First-principles data

1. tetragonal Ag1 Te2 Y1 in No. 113, (100)-oriented surface, terminated by Te over YAg: r²SCAN+rVV10 computed surface band gap 1.07 eV